Calculated properties

crystal	space group	functional	remark	energy of formation [eV/atom]	experiment
tetragonal Hf4Fe3Pt	#123	DFT-HSE06	-	-0.15	-
rhombohedral La6MoO12	#148	DFT-r2SCAN	-	-3.44	-
chalcopyrite BeCN2	#122	DFT (LDA)	-	-0.79	-
monoclinic C34H24Te2	#15	rVV10	-	0.00	-
tetragonal CuCd2ScTe4	#121	DFT-PBEsol	-	-0.47	-
tetragonal VCuSn2	#123	RPA@r2SCAN	not the ground state; doubtful: it includes the strain energy of another functional's geometry	0.15	-
TaAu2Cu	P4/mmm	DFT-r2SCAN	-	-0.06	-
tetragonal NaAlSiS4	#82	DFT-r2SCAN	-	-1.15	-
cubic Be4RuGe	#216	optPBE-vdW	-	-0.18	-
trigonal CrW3C2N2	#156	OFR2	doubtful: it includes the strain energy of another functional's geometry	-0.29	-
rhombohedral TiInBr6	#148	DFT-r2SCAN	-	-1.26	-
tetragonal CClSb	#107	MACE-MPA-0+D3(BJ) (machine-learned potential)	-	1.24	-
orthorhombic ordered Cs0.5Rb1.5MnSb2	#38	MACE-MPA-0 (machine-learned potential)	-	-0.25	-
hexagonal HfZr5Se6	#189	DFT-PBEsol	-	-1.05	-
anti-La2O3-type magnesium nitride	-	DFT-r2SCAN	-	-0.79	Mg3N2 (Ia-3): formation enthalpy -461.2 kJ/mol (298 K)
trigonal In3AlNSb3	#156	DFT-HSE06	-	0.12	-